Computed values

When AlB2-type ZrB$_{2}$ (space group P6/mmm) is calculated with r²SCAN, the mean linear thermal expansion (100 K) is 1.3 ppm/K, the mean linear thermal expansion (200 K) is 3.5 ppm/K, the mean linear thermal expansion (300 K) is 5.0 ppm/K, the mean linear thermal expansion (400 K) is 6.0 ppm/K, the mean linear thermal expansion (500 K) is 6.5 ppm/K and the mean linear thermal expansion (700 K) is 7.1 ppm/K. In experiments on it, the linear thermal expansion coefficient is 5.9 10⁻⁶/K (300 to 1300 K).
We ran r²SCAN on PtSbS (space group P2$_{1}$3) and found that its mean linear thermal expansion (1000 K) is 9.5 ppm/K and its mean linear thermal expansion (1300 K) is 9.6 ppm/K.
We ran r²SCAN on spinel ZnSc$_{2}$O$_{4}$ and found that its mean linear thermal expansion (100 K) is 2.0 ppm/K, its mean linear thermal expansion (200 K) is 5.3 ppm/K, its mean linear thermal expansion (300 K) is 7.1 ppm/K, its mean linear thermal expansion (400 K) is 7.9 ppm/K, its mean linear thermal expansion (500 K) is 8.4 ppm/K and its mean linear thermal expansion (700 K) is 8.8 ppm/K.
We ran r²SCAN+U on Mn$_{3}$WO$_{6}$ (space group R$\bar{3}$) and found that its mean linear thermal expansion (1000 K) is 13.2 ppm/K.
When layered perovskite Sr$_{2}$TiO$_{4}$ is calculated with r²SCAN, the mean linear thermal expansion (100 K) is 6.3 ppm/K, the mean linear thermal expansion (200 K) is 9.6 ppm/K, the mean linear thermal expansion (300 K) is 11.1 ppm/K, the mean linear thermal expansion (400 K) is 11.8 ppm/K, the mean linear thermal expansion (500 K) is 12.1 ppm/K and the mean linear thermal expansion (700 K) is 12.5 ppm/K. Experimentally, it has a linear thermal expansion coefficient of 12.25 10⁻⁶/K (K2NiF4 type, along a, 298 to 1273 K).
We ran r²SCAN on Ti$_{4}$C$_{3}$N (space group Pm$\bar{3}$m) and found that its mean linear thermal expansion (1000 K) is 8.7 ppm/K and its mean linear thermal expansion (1300 K) is 8.8 ppm/K.
We ran r²SCAN on Zn$_{4}$BeS$_{5}$ (space group I$\bar{4}$m2) and found that its mean linear thermal expansion (200 K) is 5.7 ppm/K, its mean linear thermal expansion (300 K) is 7.2 ppm/K, its mean linear thermal expansion (400 K) is 7.8 ppm/K, its mean linear thermal expansion (500 K) is 8.2 ppm/K, its mean linear thermal expansion (700 K) is 8.5 ppm/K and its mean linear thermal expansion (1000 K) is 8.7 ppm/K.
When CaFe2O4-type BaLa$_{2}$O$_{4}$ is calculated with r²SCAN, the mean linear thermal expansion (100 K) is 8.3 ppm/K, the mean linear thermal expansion (200 K) is 11.5 ppm/K, the mean linear thermal expansion (300 K) is 12.6 ppm/K, the mean linear thermal expansion (400 K) is 13.1 ppm/K, the mean linear thermal expansion (500 K) is 13.3 ppm/K and the mean linear thermal expansion (700 K) is 13.5 ppm/K.
When TiS (space group P$\bar{6}$m2) is calculated with r²SCAN, the mean linear thermal expansion (1000 K) is 10.1 ppm/K and the mean linear thermal expansion (1300 K) is 10.2 ppm/K.
We ran r²SCAN on BaTe$_{2}$O$_{6}$ (space group Cmcm) and found that its mean linear thermal expansion (100 K) is 9.4 ppm/K, its mean linear thermal expansion (200 K) is 12.1 ppm/K, its mean linear thermal expansion (300 K) is 13.5 ppm/K, its mean linear thermal expansion (400 K) is 14.2 ppm/K, its mean linear thermal expansion (500 K) is 14.6 ppm/K and its mean linear thermal expansion (700 K) is 15.0 ppm/K.
We ran r²SCAN on anti-CdI2-type Ti2O (space group P-3m1) and found that its mean linear thermal expansion (100 K) is 2.5 ppm/K, its mean linear thermal expansion (200 K) is 6.1 ppm/K, its mean linear thermal expansion (300 K) is 7.7 ppm/K, its mean linear thermal expansion (400 K) is 8.4 ppm/K, its mean linear thermal expansion (500 K) is 8.8 ppm/K and its mean linear thermal expansion (700 K) is 9.2 ppm/K.
We ran r²SCAN on Nb10Si6C (space group P-31m) and found that its mean linear thermal expansion (1000 K) is 7.2 ppm/K and its mean linear thermal expansion (1300 K) is 7.3 ppm/K.
When TiW (space group Fd$\bar{3}$m) is calculated with r²SCAN, the mean linear thermal expansion (1000 K) is 4.4 ppm/K and the mean linear thermal expansion (1300 K) is 4.3 ppm/K.
We ran r²SCAN on CuInCr$_{4}$Se$_{8}$ (space group F$\bar{4}$3m) and found that its mean linear thermal expansion (1000 K) is 10.5 ppm/K and its mean linear thermal expansion (1300 K) is 10.5 ppm/K.
We ran r²SCAN on Nb$_{3}$B$_{2}$ (space group P4/mbm) and found that its mean linear thermal expansion (1000 K) is 6.7 ppm/K and its mean linear thermal expansion (1300 K) is 6.8 ppm/K.
When SnO$_{2}$ (space group Pbcn) is calculated with r²SCAN, the mean linear thermal expansion (100 K) is 1.0 ppm/K, the mean linear thermal expansion (200 K) is 2.7 ppm/K, the mean linear thermal expansion (300 K) is 4.0 ppm/K, the mean linear thermal expansion (400 K) is 4.7 ppm/K, the mean linear thermal expansion (500 K) is 5.2 ppm/K and the mean linear thermal expansion (700 K) is 5.6 ppm/K. In the lab, SnO2 (tetragonal, P42/mnm) shows a linear thermal expansion coefficient of 4 10⁻⁶/K.